DFT results

1. WNbS4, 2D sheet: DFT-PBEsol mean nearest-neighbor separation 2.410 Å, thickness excluding van der Waals radii 3.130 Å, length of lattice vector a 3.233 Å, b-axis lattice constant 5.615 Å, average nearest-neighbor distance at the 6-coordinate Nb site 2.447 Å
2. tetragonal K4PtNiH4 (P4/mmm), -3% uniaxial strain along [110], other dimensions held: DFT-PBEsol mean nearest-neighbor separation 2.062 Å, d_min(Ni–first shell) 1.564 Å, longest Ni–X distance (X = first-shell neighbor) 1.564 Å
3. monoclinic ordered WS1.25Se0.75 (Pm), +1% biaxial strain in the (001) plane, other dimensions held: PBE+D3(BJ) mean nearest-neighbor separation 2.446 Å, d_min(Se–first shell) 2.528 Å, longest Se–X distance (X = first-shell neighbor) 2.537 Å
4. trigonal Nb3Mn8Al (P3m1), -3% biaxial strain in the (0001) plane, other dimensions held: DFT-PBE mean nearest-neighbor separation 2.417 Å, d_min(Al–first shell) 2.711 Å, longest Al–X distance (X = first-shell neighbor) 2.833 Å